triclinic AuSeO3 (P-1) by an optimally tuned hybrid with spin-orbit coupling → computed band gap 3.34 eV
orthorhombic BiTaO4, substitutional zirconium impurity at the tantalum site (Zr_{Ta}) by derived from HSE06, and from the study of a defect (r2SCAN, against HSE06's band edges) → distance of the dopant's acceptor level from the nearer band edge 0.78 eV
(100)-oriented tetragonal SrCu2O2 surface (I41/amd) by r²SCAN → surface energy 0.74 J/m2
orthorhombic LaMg5Ni2 (Immm) by r²SCAN → net moment 0.00 μB/atom